Simulation summary

[r2SCAN] strontium tin oxide Sr3Sn2O7 (space group Cmcm): gap slope with pressure = 72.3 meV/GPa, calculated gap slope with log volume = -9.99 eV, calculated least direct gap slope with log volume = -10.3 eV, hydrostatic bulk modulus = 138 GPa
[r2SCAN] HgCo(SCN)4 (mercury tetrathiocyanatocobaltate) (space group I-4): gap slope with pressure = -168 meV/GPa, calculated gap slope with log volume = 1.07 eV, calculated least direct gap slope with log volume = 0.53 eV, log moment slope with log volume = 0.00, hydrostatic bulk modulus = 6.4 GPa
[r2SCAN+rVV10] C10H24N2O2 (space group P2_1): gap slope with pressure = 172 meV/GPa, calculated gap slope with log volume = -2.14 eV, calculated least direct gap slope with log volume = -2.45 eV, hydrostatic bulk modulus = 12.4 GPa
[r2SCAN] calcium manganese sulfide Ca5MnS6 (space group C2/m): gap slope with pressure = -55.3 meV/GPa, calculated gap slope with log volume = 3.56 eV, calculated least direct gap slope with log volume = 3.63 eV, log moment slope with log volume = 0.02, hydrostatic bulk modulus = 64.3 GPa
[r2SCAN+U] barium iron ruthenium oxide Ba2FeRuO6 (space group Fm-3m): gap slope with pressure = -5.5 meV/GPa, calculated gap slope with log volume = 0.89 eV, calculated least direct gap slope with log volume = 0.89 eV, log moment slope with log volume = 0.02, hydrostatic bulk modulus = 162 GPa
[r2SCAN+rVV10] barium indium selenide Ba3In2Se6 (space group C2/c): gap slope with pressure = 20.8 meV/GPa, calculated gap slope with log volume = -0.64 eV, calculated least direct gap slope with log volume = -0.64 eV, hydrostatic bulk modulus = 30.9 GPa
[r2SCAN+rVV10] PbS (space group I4/mmm): gap slope with pressure = -152 meV/GPa, calculated gap slope with log volume = 3.82 eV, hydrostatic bulk modulus = 25.1 GPa; vs lab value: PbS (Fm-3m): pressure slope of the gap -91.5 meV/GPa (conduction minimum at L); PbS (rocksalt (B1), Fm-3m): bulk modulus 62.8 GPa
[r2SCAN+rVV10] C10H7N5O2 (space group Cc): gap slope with pressure = -126 meV/GPa, calculated gap slope with log volume = 1.58 eV, calculated least direct gap slope with log volume = 1.66 eV, hydrostatic bulk modulus = 12.6 GPa
[r2SCAN] YHSe (space group P-6m2): gap slope with pressure = 0.5 meV/GPa, calculated gap slope with log volume = -0.05 eV, calculated least direct gap slope with log volume = 0.11 eV, hydrostatic bulk modulus = 87.3 GPa
[r2SCAN] Sr2O(SO4) (space group C2/m): gap slope with pressure = 13.6 meV/GPa, calculated gap slope with log volume = -0.56 eV, calculated least direct gap slope with log volume = -0.69 eV, hydrostatic bulk modulus = 41.1 GPa
[r2SCAN] Na3OsO5 (space group P3121): gap slope with pressure = -2.9 meV/GPa, calculated gap slope with log volume = 0.15 eV, calculated least direct gap slope with log volume = 0.15 eV, log moment slope with log volume = 0.08, hydrostatic bulk modulus = 50.2 GPa
[r2SCAN+rVV10] NbS2Cl2 (space group C2/m): gap slope with pressure = -43.2 meV/GPa, calculated gap slope with log volume = 1.03 eV, calculated least direct gap slope with log volume = 1.03 eV, hydrostatic bulk modulus = 23.8 GPa
[r2SCAN] zinc tungsten nitride Zn3WN4 (space group I-42m): gap slope with pressure = 11.8 meV/GPa, calculated gap slope with log volume = -1.92 eV, calculated least direct gap slope with log volume = -1.67 eV, hydrostatic bulk modulus = 163 GPa
[r2SCAN+rVV10] C8H8HoNO9 (space group P-1) (remark: 4f levels left out): gap slope with pressure = -45.1 meV/GPa, calculated gap slope with log volume = 1.43 eV, calculated least direct gap slope with log volume = 1.38 eV, hydrostatic bulk modulus = 31.7 GPa
[r2SCAN+U] CaYCr2O8 (space group F222): gap slope with pressure = 2.2 meV/GPa, calculated gap slope with log volume = -0.25 eV, calculated least direct gap slope with log volume = 0.51 eV, log moment slope with log volume = 0.20, hydrostatic bulk modulus = 110 GPa
[r2SCAN] AgGeSbO5 (space group C2/c): gap slope with pressure = 26.5 meV/GPa, calculated gap slope with log volume = -2.91 eV, hydrostatic bulk modulus = 110 GPa